{"formula": "CuZn2AlSe4", "sg": "I-42m", "xc": "full matrix elements in PBEsol, on HSE06's bands", "mobility of holes computed using the full matrix elements [cm2/V·s]": 72}
{"formula": "Pd3Ag5", "sg": "R-3m", "xc": "r2SCAN+rVV10", "modulus of rigidity (G) [GPa]": 46, "modulus of elasticity in tension [GPa]": 124}